- Al$_3$Ga$_2$InAs$_5$P (Cm, #8): GFN1-xTB (tight binding) highest zone-centre vibration of the computed cell 395.2 cm⁻¹, energy of mixing from InGa2Al3P6 and InGa2Al3As6 in the Cm structure -14.31 meV/atom